DFT-PBE run on Ti2CO (space group R-3m) finished: DOS near EF (about ±0.2 eV) = 0.438 states/eV per atom, mean Fermi velocity ⟨vF⟩ = 4.436 10⁵ m/s
DFT-r2SCAN run on FeMg2O5Zn2 (space group C2/m) finished: magnetic moment per atom = 0.00 μ_B/atom